With HSE06 on r2SCAN geometries, we obtain for a Zn atom (bonded to 4 O; 3.51 Å from the defect) at an O vacancy holding one H (charge -1; as H on metal; the missing O was bonded to 1 In and 3 Zn; nearest metals Zn at 1.5 Å, Zn at 1.9 Å, In at 2.2 Å, Zn at 2.7 Å and Zn at 2.9 Å) in amorphous InZnO_x (In/Zn = 1/3) (remark: such values missed their lab check; a learned potential made the glass; it may ionize in a larger cell; metals trap two of the electrons, and in HSE06 such forms are almost never as stable as charge +1) a quadrupole coupling C_Q of ⁶⁷Zn of 18.7 MHz.

With r2SCAN, we obtain for a Zn atom (bonded to 3 O; to 4 O without the defect; 2.39 Å from the defect) at an O vacancy (charge +2; the missing O was bonded to 1 Ga and 3 Zn; nearest metals Zn at 2.3 Å, Zn at 2.4 Å, Zn at 2.6 Å, Ga at 3.0 Å and Zn at 3.4 Å) in amorphous In-Ga-Zn-O (In:Ga:Zn = 2:1:3) (remark: such values missed their lab check; a learned potential made the glass) a quadrupole coupling C_Q of ⁶⁷Zn of 52.4 MHz and a field-gradient asymmetry η of 0.42.

With HSE06 on r2SCAN geometries, we obtain for a Zn atom (bonded to 4 O; 3.58 Å from the defect) at an O vacancy (charge 0; the missing O was bonded to 3 Ga; nearest metals Ga at 1.5 Å, Ga at 1.9 Å, Ga at 2.1 Å, Zn at 3.2 Å and Zn at 3.6 Å) in amorphous GaZnO_x (Ga/Zn = 1/1) (remark: such values missed their lab check; a learned potential made the glass; includes a lasting rearrangement of the glass) a quadrupole coupling C_Q of ⁶⁷Zn of 22.8 MHz.

With r2SCAN, we obtain for a Zn atom (bonded to 4 O; 2.75 Å from the defect) at interstitial H (charge -1; as H on metal; nearest metals In at 1.8 Å, Zn at 2.7 Å, In at 2.9 Å, In at 3.3 Å and Ga at 3.3 Å) in amorphous In-Ga-Zn-O (In:Ga:Zn = 10:1:1) (remark: such values missed their lab check; a learned potential made the glass; the structure isn't a minimum in HSE06; usually not the lowest form at this charge) a quadrupole coupling C_Q of ⁶⁷Zn of 30.1 MHz and a field-gradient asymmetry η of 0.68.

With r2SCAN, we obtain for a Zn atom (bonded to 4 O; 3.64 Å from the defect) at an O vacancy holding one H (charge +1; as H on metal; the missing O was bonded to 2 Ga and 1 Zn; nearest metals Ga at 1.8 Å, Zn at 2.2 Å, Ga at 2.9 Å, Zn at 3.1 Å and Zn at 3.2 Å) in amorphous In-Ga-Zn oxide (In:Ga:Zn = 1:1:2) (remark: such values missed their lab check; a learned potential made the glass; includes a lasting rearrangement of the glass; the sign means little, as η is near 1) a quadrupole coupling C_Q of ⁶⁷Zn of 9.2 MHz and a field-gradient asymmetry η of 0.92.

Calculations on a Zn atom (bonded to 4 O; 2.66 Å from the defect) at interstitial H (charge -1; as a hydroxyl; nearest metals In at 2.5 Å, Zn at 2.7 Å, Zn at 2.7 Å, In at 3.6 Å and Ga at 3.6 Å) in amorphous InGaZnO4 with a low mass density of 4.75 g cm⁻³ with LAK on r2SCAN geometries (remark: such values missed their lab check; a learned potential made the glass; metals trap two of the electrons, and in HSE06 such forms are almost never as stable as charge +1) yield a quadrupole coupling C_Q of ⁶⁷Zn of 12.7 MHz.

With HSE06 on r2SCAN geometries, we obtain for a Zn atom (bonded to 4 O; 2.43 Å from the defect) at interstitial H (charge -1; as a hydroxyl; nearest metals Zn at 2.4 Å, Zn at 2.6 Å, Zn at 2.7 Å, Zn at 2.7 Å and Zn at 2.7 Å) in amorphous Ga-Zn oxide (Ga:Zn = 1:5) (remark: such values missed their lab check; a learned potential made the glass; metals trap two of the electrons, and in HSE06 such forms are almost never as stable as charge +1; includes a lasting rearrangement of the glass) a quadrupole coupling C_Q of ⁶⁷Zn of -19.6 MHz.

Calculations on a Zn atom (bonded to 3 O; to 4 O without the defect; 1.67 Å from the defect) at an O vacancy (charge 0; the missing O was bonded to 2 In and 2 Zn; nearest metals Zn at 1.7 Å, In at 1.9 Å, In at 2.3 Å, Zn at 2.3 Å and Zn at 2.9 Å) in amorphous InZnO_x (In/Zn = 1/5) with LAK on r2SCAN geometries (remark: such values missed their lab check; a learned potential made the glass; it may ionize in a larger cell) yield a quadrupole coupling C_Q of ⁶⁷Zn of -15.1 MHz.

With LAK on r2SCAN geometries, we obtain for a Zn atom (bonded to 3 O and 2 H; to 4 O without the defect; 1.66 Å from the defect) at an O vacancy holding two H (charge 0; as two H on metals; the missing O was bonded to 2 Ga and 1 Zn; nearest metals Zn at 1.7 Å, Ga at 1.9 Å, Ga at 2.1 Å, Ga at 3.1 Å and Zn at 3.3 Å) in amorphous In-Ga-Zn-O (In:Ga:Zn = 1:2:1) (remark: such values missed their lab check; a learned potential made the glass) a quadrupole coupling C_Q of ⁶⁷Zn of 14.2 MHz.

With r2SCAN, we obtain for a Zn atom (bonded to 4 O; 3.59 Å from the defect) at an O vacancy with one H 4.4 Å away (charge -1; as H on metal; the missing O was bonded to 3 In; the metals nearest to the vacant site are In at 1.5 Å, In at 2.2 Å, Ga at 2.5 Å, In at 2.7 Å and In at 3.5 Å) in amorphous In-Ga-Zn-O (In:Ga:Zn = 3:1:2) (remark: such values missed their lab check; a learned potential made the glass; it may ionize in a larger cell; metals trap two of the electrons, and in HSE06 such forms are almost never as stable as charge +1; includes a lasting rearrangement of the glass) a quadrupole coupling C_Q of ⁶⁷Zn of 15.0 MHz and a field-gradient asymmetry η of 0.62.

Calculations on a Zn atom (bonded to 4 O; 2.82 Å from the defect) at interstitial H (charge -1; as H on metal; nearest metals Zn at 1.6 Å, Zn at 1.7 Å, Zn at 2.8 Å, Zn at 2.8 Å and Ga at 2.9 Å) in amorphous In-Ga-Zn oxide (In:Ga:Zn = 1:3:6) with r2SCAN (remark: such values missed their lab check; a learned potential made the glass; usually not the lowest form at this charge; includes a lasting rearrangement of the glass) yield a quadrupole coupling C_Q of ⁶⁷Zn of 25.8 MHz and a field-gradient asymmetry η of 0.77.

Calculations on a Zn atom (bonded to 3 O; to 4 O without the defect; 1.61 Å from the defect) at an O vacancy (charge 0; the missing O was bonded to 1 Ga and 3 Zn; nearest metals Zn at 1.6 Å, Zn at 1.7 Å, Ga at 1.8 Å, Zn at 2.3 Å and Zn at 3.5 Å) in amorphous GaZnO_x (Ga/Zn = 1/2) with r2SCAN (remark: such values missed their lab check; a learned potential made the glass; the sign means little, as η is near 1) yield a quadrupole coupling C_Q of ⁶⁷Zn of -16.2 MHz and a field-gradient asymmetry η of 0.97.

With r2SCAN, we obtain for a Zn atom (bonded to 4 O at 1.93 to 2.03 Å) in amorphous In-Ga-Zn oxide (In:Ga:Zn = 1:3:2) (defect-free, quenched sample 8) (remark: such values missed their lab check; a learned potential made the glass) a quadrupole coupling C_Q of ⁶⁷Zn of 14.4 MHz and a field-gradient asymmetry η of 0.46.

Calculations on a Zn atom (bonded to 4 O; 2.86 Å from the defect) at interstitial H (charge -1; as H on metal; nearest metals In at 1.8 Å, In at 1.9 Å, Zn at 2.9 Å, In at 3.0 Å and In at 3.2 Å) in amorphous InZnO_x (In/Zn = 2/1) with r2SCAN (remark: such values missed their lab check; a learned potential made the glass; usually not the lowest form at this charge) yield a quadrupole coupling C_Q of ⁶⁷Zn of -22.7 MHz and a field-gradient asymmetry η of 0.15.

Calculations on a Zn atom (bonded to 4 O; 3.66 Å from the defect) at an O vacancy (charge 0; the missing O was bonded to 2 In and 2 Zn; nearest metals Zn at 1.6 Å, Zn at 1.8 Å, In at 1.8 Å, In at 2.5 Å and Zn at 3.7 Å) in amorphous In-Ga-Zn-O (In:Ga:Zn = 3:1:1) with HSE06 on r2SCAN geometries (remark: such values missed their lab check; a learned potential made the glass) yield a quadrupole coupling C_Q of ⁶⁷Zn of -31.9 MHz.

Calculations on a Zn atom (bonded to 4 O; 3.20 Å from the defect) at an O vacancy holding two H (charge +2; as one H on metal and a hydroxyl; the missing O was bonded to 4 Zn; nearest metals Zn at 1.9 Å, Zn at 1.9 Å, Zn at 2.0 Å, Zn at 2.0 Å and Ga at 3.6 Å) in amorphous In-Ga-Zn oxide (In:Ga:Zn = 5:1:6) with HSE06 on r2SCAN geometries (remark: such values missed their lab check; a learned potential made the glass; the sign means little, as η is near 1) yield a quadrupole coupling C_Q of ⁶⁷Zn of 11.6 MHz.

Calculations on a Zn atom (bonded to 4 O at 1.86 to 2.03 Å) in amorphous InZnO_x (In/Zn = 1/2) (undefected host, quenched structure no. 6) with HSE06 on r2SCAN geometries (remark: such values missed their lab check; a learned potential made the glass) yield a quadrupole coupling C_Q of ⁶⁷Zn of 29.8 MHz.

Calculations on a Zn atom (bonded to 4 O; 3.65 Å from the defect) (the lower in coupling of 2 such) at an O vacancy (charge 0; the missing O was bonded to 1 In and 2 Zn; nearest metals Zn at 1.4 Å, Zn at 1.7 Å, In at 1.9 Å, Zn at 3.4 Å and Zn at 3.5 Å) in amorphous InZnO_x (In/Zn = 1/1) with r2SCAN (remark: such values missed their lab check; a learned potential made the glass) yield a quadrupole coupling C_Q of ⁶⁷Zn of -14.2 MHz and a field-gradient asymmetry η of 0.32.

Calculations on a Zn atom (neighbours O at 1.95, 1.99, 2.01 and 2.02 Å; nearest metal Zn at 2.94 Å; 2.43 Å from the defect) at interstitial H (charge +1; as a hydroxyl; nearest metals Ga at 2.4 Å, Zn at 2.4 Å, Ga at 2.6 Å, Ga at 3.1 Å and Ga at 3.3 Å) in amorphous Ga-Zn oxide (Ga:Zn = 2:1) with LAK on r2SCAN geometries (remark: such values missed their lab check; a learned potential made the glass) yield a quadrupole coupling C_Q of ⁶⁷Zn of 35.5 MHz and a field-gradient asymmetry η of 0.27.

With r2SCAN, we obtain for a Zn atom (bonded to 4 O; 3.75 Å from the defect) at interstitial H (charge +1; as a hydroxyl; nearest metals Ga at 2.4 Å, Ga at 2.6 Å, Ga at 2.8 Å, In at 3.1 Å and Zn at 3.1 Å) in amorphous In-Ga-Zn oxide (In:Ga:Zn = 2:1:1) (remark: such values missed their lab check; a learned potential made the glass) a quadrupole coupling C_Q of ⁶⁷Zn of 29.3 MHz and a field-gradient asymmetry η of 0.16.

Calculations on a Zn atom (bonded to 3 O; to 4 O without the defect; 1.70 Å from the defect) at an O vacancy with one H 3.0 Å away (charge -1; as H on metal; the missing O was bonded to 1 Ga and 2 Zn; the metals nearest to the vacant site are Ga at 1.6 Å, Zn at 1.7 Å, Zn at 2.0 Å, Zn at 3.0 Å and Zn at 3.2 Å) in amorphous In-Ga-Zn-O (In:Ga:Zn = 5:1:3) with LAK on r2SCAN geometries (remark: such values missed their lab check; a learned potential made the glass; it may ionize in a larger cell; metals trap two of the electrons, and in HSE06 such forms are almost never as stable as charge +1) yield a quadrupole coupling C_Q of ⁶⁷Zn of -10.5 MHz.

With r2SCAN, we obtain for a Zn atom (bonded to 4 O; 3.45 Å from the defect) at interstitial H (charge -1; as a hydroxyl; nearest metals Zn at 2.6 Å, In at 2.6 Å, In at 2.9 Å, In at 2.9 Å and In at 3.0 Å) in amorphous In-Ga-Zn-O (In:Ga:Zn = 2:1:2) (remark: such values missed their lab check; a learned potential made the glass; it may ionize in a larger cell; metals trap two of the electrons, and in HSE06 such forms are almost never as stable as charge +1) a quadrupole coupling C_Q of ⁶⁷Zn of 22.6 MHz and a field-gradient asymmetry η of 0.71.

Calculations on a Zn atom (bonded to 4 O; 3.73 Å from the defect) at an O vacancy with one H 4.2 Å away (charge -1; as H on metal; the missing O was bonded to 4 Zn; the metals nearest to the vacant site are Zn at 1.5 Å, Zn at 1.7 Å, In at 2.1 Å, Zn at 2.7 Å and Zn at 3.3 Å) in amorphous In-Ga-Zn-O (In:Ga:Zn = 1:1:4) with HSE06 on r2SCAN geometries (remark: such values missed their lab check; a learned potential made the glass; it may ionize in a larger cell; metals trap two of the electrons, and in HSE06 such forms are almost never as stable as charge +1) yield a quadrupole coupling C_Q of ⁶⁷Zn of -21.7 MHz.

With r2SCAN, we obtain for a Zn atom (bonded to 4 O; 3.43 Å from the defect) at interstitial H (charge +1; as a hydroxyl; nearest metals In at 2.5 Å, In at 2.5 Å, In at 2.6 Å, In at 3.1 Å and Ga at 3.3 Å) in amorphous In-Ga-Zn oxide (In:Ga:Zn = 3:2:1) (remark: such values missed their lab check; a learned potential made the glass) a quadrupole coupling C_Q of ⁶⁷Zn of 18.7 MHz and a field-gradient asymmetry η of 0.18.